First-principles data

RuSi (Pm-3m), free-standing 1.02 nm thick (100) film, 7 atomic layers, both faces Si-terminated, 300 K, current along [010] / RPBE on rescaled r²SCAN geometries (remark: not checked against measurements; functionals differ widely on its moments) / Sharvin conductance per unit width: 11.3 G₀/nm / Sharvin conductance per unit area: 0.850 ×10¹⁵ S/m² / ballistic conductance per unit area relative to bulk: 1.91 / bulk-normalized conductivity (CRTA, same τ as bulk): 0.887
clean (0001) surface of cobalt, reaction butanal → C4H7O* + H* (by C-H scission), A = 0.84 nm² per cell / RPBE//r²SCAN+rVV10 (remark: not checked against measurements) / reaction energy from the separated reactants to the adsorbed products: -0.05 eV
MgF2(110), reaction Mg* + 2 F* + 2 HCl(g) → Mg vacancy + MgCl2(g) + 2 HF(g) at a top Mg atom (originally bonded to 5 F), surface area of 1.58 nm² per cell / RPBE//r²SCAN+rVV10 (remark: r2SCAN+rVV10 missed its lab check on which materials etch) / overall reaction energy per atom removed: 4.03 eV
ordered Sc0.125Al0.875N (Cm), chlorine on the nitrogen site (ClN), alloy with ordered site occupancy, 2a crystallographic site with 4 adjacent aluminum atoms, 1.94 Å away on average / DD-RSH-CAM / shortest Cl–Al bond length, q = +2: 2.34 angstrom / off-centre displacement of the Cl atom at charge +2: 0.07 angstrom / shortest Cl–Al bond length, q = 0: 2.20 angstrom / off-centre displacement of the Cl atom at charge 0: 0.72 angstrom / shortest Cl–Al bond length, q = -1: 2.15 angstrom / off-centre displacement of the Cl atom at charge -1: 0.81 angstrom